Calculated properties

* monoclinic zirconia, F-Al pair (F<sub>O</sub>–Al<sub>Zr</sub>), charge +1, spin 1/2, on the O site with 3 Zr at a mean 2.09 Å, about C1 symmetry, nucleus: O with 1 Al at 1.93 Å and 3 Zr at 2.24 to 2.77 Å, 2.38 Å from the atom with the most spin: PBEsol on HSE06 geometries (remark: a lower, rearranged state exists) ¹⁷O A<sub>iso</sub> -22.7 MHz, electron–nuclear dipolar coupling constant T for ¹⁷O (A∥ = A<sub>iso</sub> + 2T) -34.5 MHz, ¹⁷O nuclear quadrupole coupling e²Qq/h -3.37 MHz, Voronoi spin population of the atom 0.228 electrons
* amorphous In2O3, O atom (bonded to 3 In; 3.46 Å from the defect) at two interstitial H from a split H2 (charge 0; as one H on metal and a hydroxyl; the metals nearest to either H are In at 1.7 Å, In at 2.7 Å, In at 2.8 Å, In at 2.9 Å and In at 3.2 Å): r2SCAN meta-GGA (remark: such values missed their lab check; a learned potential made the glass; includes a lasting rearrangement of the glass) NQCC C_Q for ¹⁷O 6.37 MHz, η<sub>Q</sub> 0.36
* α-quartz SiO2 [P3221], Te on O's site, charge +1, spin 1/2, about C1 symmetry, nucleus: O with 2 Si at 1.59 to 1.63 Å, 3.19 Å from the atom with the most spin: DD-PBE0 on HSE06 geometries ¹⁷O A<sub>iso</sub> -1.49 MHz, electron–nuclear dipolar coupling constant T for ¹⁷O (A∥ = A<sub>iso</sub> + 2T) -2.36 MHz, ¹⁷O nuclear quadrupole coupling e²Qq/h -5.33 MHz, Voronoi spin population of the atom 0.015 electrons
* hydroxylated α-phase Al<sub>2</sub>O<sub>3</sub>(0001) at 15.3 bridging OH per nm², reaction O-H* + ZrBr4 → O-ZrBr3* + HBr (first ligand exchange), 1.37 nm² cell: r²SCAN+rVV10 change in outward dipole moment per cell from the pre-reaction to the post-reaction surface (any gaseous product removed) -1.27 e Å
* hydrogen-terminated silicon (100)-(2×1) with one hydrogen atom at each end of every dimer, band of the bend of CH bonded to two C and Hf (mixed with the C-C stretch of CH bonded to two C and Hf; the 3rd highest in wavenumber of 6 such; 6 modes per cell) at the reacting site after the step Si-H* + Hf(MeCp)2Me(OMe) → Si-Hf(MeCp)2(OMe)* + CH4, 1.2 nm² cell: r²SCAN+rVV10 (remark: not checked against measurements; the product may have lower forms) integrated IR absorption intensity per cell, polarised along the surface normal 5.2 km/mol
* amorphous InGaZnO<sub>4</sub> with a low mass density of 5.24 g cm⁻³, O atom (neighbours In at 2.12 Å (which has 4 O), In at 2.15 Å (5 O), Zn at 2.15 Å (4 O); 2.22 Å from the defect) at an O vacancy (charge +2; the missing O was bonded to 1 In, 1 Ga and 1 Zn; nearest metals In at 1.8 Å, Zn at 2.1 Å, Ga at 2.5 Å, Zn at 2.8 Å and Zn at 3.1 Å), 1 eV broadening, energy scale calibrated to ZnO's measured peak: r²SCAN with a full core hole (remark: such values missed their lab check; a learned potential made the glass; includes a lasting rearrangement of the glass) X-ray absorption onset E<sub>onset</sub> at the O K edge (0.25 Mb criterion) 530.71 eV, O K-edge XAS centroid (528–548 eV) 537.78 eV, 1st peak energy in O K-XANES (of 3 peaks) 532.0 eV, energy of the 2nd of 3 maxima in the oxygen K-edge X-ray absorption spectrum 536.2 eV, energy of the 3rd of 3 peaks in the O K-edge XAS spectrum 540.0 eV
* β-Ga<sub>2</sub>O<sub>3</sub> (C2/m) with substitutional Bi_Ga at a concentration of 3.2×10²¹ cm⁻³ (8.33% of Ga sites), periodic array of neutral dopants, site beside 6 O, at the undoped r2SCAN lattice, no spin-orbit coupling: TASK on r²SCAN geometries (remark: not checked against measurements) centroid of the Bi p resonance in the conduction band relative to E<sub>VBM</sub> 7.35 eV, bottom of the Bi p level in the conduction band (above the valence band edge) 6.36 eV, top of the Bi-p-derived conduction-band states above the valence band maximum 8.40 eV, filling of the Bi p level in the conduction band 0.0 %, share on Bi of the Bi p level in the conduction band 31 %
* an O vacancy with added Cl near the interface of amorphous HfO2 on monolayer WS2, 1.1 Å into the amorphous HfO2 from interface 1: HSE06+D3(BJ) (remark: one site in one model) integrated spin density in charge state +1 0.00 μB, nearest-neighbor distance of the Cl atom, to Hf, charge state +1 2.485 Å, q<sub>IAO</sub>(Cl), charge state +1 -0.26 e
* acid hydrolysis of the Ta–O bond in the Ta<sub>2</sub>O<sub>5</sub> cluster model TaO(OH)<sub>2</sub>-OTaO(OH)<sub>2</sub> by aqueous H<sub>3</sub>O⁺, 3 further explicit waters, etchant at 1 mol/L, hydrolysis: PBE0-D3(BJ)/SMD//B3LYP-D4 (remark: this method missed its lab check; the metal has fewer neighbors than in many solids, so may react far more easily than its film; the metal may hold too few waters; ωB97M-V's barriers on metals are below measured ones; forms with a further bridge, which can be much lower, were left out) ΔG‡ at 25 °C (maximum rise in G from the reactants or any prior minimum) 62.7 kJ/mol, per-bond log10 TST rate (rate in s⁻¹) for 1 M etchant at T = 25 °C 1.8
* β-Si3N4(0001) with 6.0 Cl and 6.0 NH per nm², etch step (*N)SiCl3 + HCl(g) → *NH + SiCl4(g) (HCl breaking the last Si-N back bond; once the site has reacted with 2 HCl), 1.50 nm² cell: HSE06-D3(BJ)//r²SCAN+rVV10 (remark: r2SCAN+rVV10 missed its lab check on barriers; includes the strain of a crowded layer) reaction barrier measured from the adsorbed initial state 1.38 eV, E<sub>TS</sub> (relative to separated reactants) 1.20 eV, reverse barrier from the adsorbed products 2.66 eV, overall activation barrier including desorption (largest uphill energy difference from any state to a later one) 1.38 eV
* Hf<sub>0.5</sub>Zr<sub>0.5</sub>O<sub>2</sub>:Sc (Pca2₁, 12.5% cation-site substitution, 3.12% of O sites vacant for charge balance), (001) film at -2% biaxial strain, one quasi-random Hf14Zr14Sc4O62 cell, uniform polarization reversal through the tetragonal structure: HSE06 on r²SCAN+rVV10 geometries (remark: not checked against measurements; the polar phase is strongly distorted) polarisation switching barrier 21.1 meV per formula unit
* TiSi2 [Cmcm], I trapped at a vacancy of Si, the lowest of the inequivalent Si sites: r²SCAN+rVV10 on rescaled r²SCAN geometries (remark: not checked against measurements; the lowest interstitial has a host atom off its site, which may take a high barrier to reach; the small cell strains the interstitial, raising its energy; includes the vacancy's move to another kind of site) log10 of the vacancy concentration per host atom required to trap 50% of the I at 100 °C -71.8, log10 of the vacancy concentration per host atom required to trap 50% of the I at 400 °C -39.8, log10 of the vacancy concentration per host atom required to trap 50% of the I at 800 °C -25.0
* zinc-blende SiGe [F-43m], P on Si's site next to a vacancy of Ge, an ordered alloy, net spin 0 μB at charge -1 and 1 μB at charge -2: DD-r²SCAN (remark: the same atoms are lower as another defect) offset ΔQ of the potential energy curve minima for charge states -1 and -2 2.66 amu^½ Å, maximum displacement of any atom between the q = -1 and q = -2 geometries 0.24 Å
* In-Zn-O in the amorphous phase (In:Zn at. ratio 1:2), O atom (bonded to 2 In and 2 Zn; 2.63 Å from the defect) at an O vacancy holding two H (charge 0; as two H on metals; the missing O was bonded to 2 In and 2 Zn; nearest metals Zn at 1.9 Å, In at 2.4 Å, Zn at 2.6 Å, In at 2.8 Å and Zn at 3.0 Å): r2SCAN meta-GGA (remark: not checked against measurements; a learned potential made the glass; with the core hole its sign may differ) O 1s XPS binding energy shift (initial-state approximation) referenced to the mean of all O sites in the defect-free film 0.61 eV, defect-induced initial-state shift in the O 1s binding energy of the same atom 0.29 eV
* clean RuAl(110) surface with an adsorbed Co_5 cluster, lowest form found, unreacted with the surface: r²SCAN+rVV10 (remark: this method missed its lab check; the program warned about an electronic state; the slab's magnetism may be an artefact; the reference is hcp Co, though this method puts fcc lower) formation energy per atom relative to the bulk metal 0.57 eV
* slab model of the monoclinic HfO<sub>2</sub> (-111) surface (P21/c, free-standing, 6 cation layers), with 2 H2O taken up on each face, doped with 2 La for Hf and 1 O vacancy per 44 Å² cell, dopants in the middle layers: LDA on r²SCAN+rVV10 geometries (remark: not checked against measurements; sensitive to the arrangement of H) absolute change in vacuum-level offset upon doping 0.29 eV
* titanium trialuminide (TiAl<sub>3</sub>) [I4/mmm], Ar at a vacancy trap on the Al sublattice, the lowest of the inequivalent Al sites, Ar next to 4 Ti and 8 Al: r2SCAN meta-GGA partial charge on argon from Bader analysis -0.32 e, Bader atomic volume of argon 16.7 Å^3
* bond scission in adsorbed CH<sub>3</sub>NCHC(CH<sub>2</sub>)OH yielding CH<sub>3</sub>NCHC(CH<sub>2</sub>)O* + H* on the Ni/Si termination of NiSi(010) (Miller indices for b < a < c): harmonic transition-state theory on rev-vdW-DF2 (remark: this method missed its lab check on barriers) log10(k<sub>1</sub>/s⁻¹), forward step, T = 200 °C 11.5, log10(k<sub>1</sub>/s⁻¹), forward step, T = 300 °C 11.8, log10(k<sub>1</sub>/s⁻¹), forward step, T = 400 °C 12.1, log10 of the backward rate constant in site⁻¹ s⁻¹ at 300 °C and unit coverages 3.2, log10 of the probability of reaction per surface impingement from the gas at 300 °C 0.0
* [Zr(C<sub>3</sub>H<sub>7</sub>NO<sub>2</sub>)(OH)<sub>4</sub>(H<sub>2</sub>O)] dissolved in water, distorted octahedral, singlet, ligand bound by 1 carboxyl O, protonated at amine N; ligand, in any protonation state: β-alaninate: ωB97M-V/SMD//B3LYP-D4 with no outer waters IAO net charge q(Zr) 1.69 e, intrinsic atomic orbital charge on the β-alaninate ligand 0.19 e, average net charge per OH⁻ ligand from IAO population analysis -0.51 e, net IAO charge on the coordinated water molecule 0.15 e, intrinsic atomic orbital (IAO) charge of the most positive hydrogen 0.432 e
* aluminum arsenide (AlAs) [F-43m], in uniaxial strain normal to (110), lateral lattice held: r2SCAN meta-GGA deformation energy ΔE at 1.2% strain in tension 1.5 meV per atom, deformation energy ΔE at 3% strain in tension 8.9 meV per atom, deformation energy ΔE at 6% strain in tension 33.9 meV per atom, deformation energy ΔE at 9% strain in tension 72.3 meV per atom, deformation energy ΔE at 12% strain in tension 121.6 meV per atom, deformation energy ΔE at 15% strain in tension 179.5 meV per atom
* Si<sub>3</sub>N<sub>4</sub>/GaN (polar faces), N atom (bonded to 2 Si at 1.70 to 1.71 Å with an angle of 109°; 0.0 Å from the defect's centre; 3.3 Å into the amorphous Si3N4 from the interface at the Ga face (0001) of GaN) at an N dangling bond (backed by two Si) (charge 0; spin moment 1 μB; 3.3 Å into the amorphous Si3N4 from the interface at the Ga face (0001) of GaN) in a stack: HSE06 hybrid DFT (remark: one small model of the interface) ground-state N partial charge from intrinsic atomic orbitals -0.80 e
* SiF<sub>4</sub> adsorption complex on clean Ti(0001), coverage 0.84 per nm², reacted: split into SiF3 (on Ti) and F (on Ti), 1 Si-F bond opened: rev-vdW-DF2 (remark: the same calculation in r2SCAN+rVV10 missed its lab check; the program warned about an electronic state; other products may be lower) energy of reactive adsorption from the gas phase, negative for exothermic adsorption -3.12 eV
* otherwise bare GaSb(110), reaction AsH3(g) + Cl* → AsH2* + HCl(g) (exchange with a surface group; the molecule's H atom bonds to the surface group's Cl atom, and the rest of the molecule stays on the surface) at a surface Ga atom, a neighbouring Sb bears H, 1.58 nm² cell: ωB97M-V//r²SCAN+rVV10 (remark: not checked against measurements) activation energy with respect to the adsorbed reactant 0.85 eV, TS energy vs. separated reactants 0.01 eV, reverse barrier from the adsorbed products -0.05 eV, overall barrier height, largest energy difference between any state and a later, higher one, counting desorption 1.38 eV
* 4H-silicon carbide, vanadium substituting for Si neighboring Cl substituting for C, on the hexagonal site of C and the hexagonal site of Si, net spin 2 μB at charge 0 and 3 μB at charge -1, in a metastable form at charge 0: HSE06 hybrid DFT (remark: the spin is unsure; depends on the cell's size; such values missed their lab check) emission bandwidth at 0 K for hole capture by a center of charge -1 0.45 eV
* all-amorphous Hf<sub>0.5</sub>Zr<sub>0.5</sub>O<sub>2</sub>-on-SiO<sub>2</sub> stack, O atom (bonded to 3 Hf at 2.00 to 2.21 Å; 3.5 Å from the defect's centre; 4.4 Å into the amorphous Hf0.5Zr0.5O2 from the interface) at interstitial H (charge -1; 3.0 Å into the amorphous Hf0.5Zr0.5O2 from the interface) in a stack: HSE06 ΔSCF (remark: atoms' shifts narrowly missed their lab check; one small model of the interface) O 1s core-level shift with respect to the mean binding energy in the interior of a-Hf<sub>0.5</sub>Zr<sub>0.5</sub>O<sub>2</sub> without the defect -0.53 eV
* gaseous V(NtBu)F3⁻, doublet, anion of: (tert-butylimido)trifluorovanadium: ωB97X-D3(BJ) largest ∠F–V–N 118 deg
* hafnon (hafnium silicate), Sb substituting for Hf, charge 0, spin 1/2, about D2d symmetry, nucleus: O with 1 Si at 1.63 Å, 1 Sb at 2.15 Å and 1 Hf at 2.23 Å, 2.15 Å from the atom with the most spin, mean of 4 alike: r²SCAN on HSE06 geometries (remark: this charge is never the stable one; the sign means little, as η is near 1) ¹⁷O nuclear quadrupole coupling e²Qq/h 3.89 MHz
* Si vacancy near the interface of pseudomorphic Si<sub>0.5</sub>Ge<sub>0.5</sub> on Si(001), 4.8 Å into the Si from interface 1, at a site bonded to 4 Si: r2SCAN meta-GGA (remark: one site in one model; one charge is only metastable; the same calculation in HSE06 missed its lab check) energy of the +1/0 transition level relative to the valence-band edge of Si<sub>0.5</sub>Ge<sub>0.5</sub> -0.36 eV
* diamond (carbon), substitutional S impurity, charge +1, spin 1/2, about C3v symmetry, nucleus: C with 3 C at 1.52 to 1.53 Å and 1 S at 1.82 Å, 1.82 Å from the atom with the most spin: PBEsol on HSE06 geometries isotropic ¹³C hyperfine coupling constant 173 MHz, axial component b of the carbon-13 hyperfine tensor (A∥ = a + 2b) 14.4 MHz, Voronoi spin population of the atom 0.127 electrons
* vacant O site near the boundary between non-crystalline ZrO<sub>2</sub> and non-crystalline SiO<sub>2</sub>, 4.1 Å into the amorphous SiO2 from interface 2, at a site bonded to 2 Si, Fermi level at the VBM of amorphous ZrO2, against O2 molecules: HSE06 hybrid DFT (remark: one site in one model; not converged with the cell's size; not checked against measurements) formation energy of the +2 charge state 1.17 eV
* first intermediate in the aqueous cleavage of the Si-N bond of Si(NH2)F2-N(SiH3)2 (a cluster model of silicon nitride) by HF with H3PO4, 3 further explicit waters, etchant at 1 mol/L, its parts already together, associative path; at this point: adduct: ωB97M-V/SMD//B3LYP-D4 Si-N WBO (bond to leaving group) 0.78, intrinsic atomic orbital partial charge on the central silicon atom 1.96 e, leaving N atom charge (IAO) -1.32 e
* Si–N scission of a water-solvated silicon nitride cluster (Si(NH<sub>2</sub>)F<sub>2</sub>-NHSiH<sub>3</sub>) by H<sub>3</sub>PO<sub>4</sub> in combination with the H<sub>3</sub>O⁺ cation, 3 further explicit waters, etchant at 1 mol/L, its parts already together, associative path: ωB97M-V/SMD//B3LYP-D4 (remark: this method missed its lab check; probably overstates the barrier, as another protonated group would leave first; ωB97M-V's Si-N barriers are far below those from measured etch rates) in vacuo electronic energy contribution to the free energy of activation at 25 °C 63.3 kJ/mol, ΔΔG‡_solv (continuum model, 25 °C) 5.2 kJ/mol, vibrational zero-point term in the activation Gibbs energy at T = 25 °C -10.1 kJ/mol, thermal enthalpy correction to ΔG‡ (excluding ZPE) at 25 °C 1.5 kJ/mol, activation entropy term −TΔS‡ at 25 °C -5.5 kJ/mol